* CaCu2SeS in C2/m: DFT-PBEsol ΔEf -0.92 eV/atom
* Pd3Ag in Pm-3m: vdW-DF2 (remark: without LO-TO splitting) highest optical phonon frequency at Γ 172 cm-1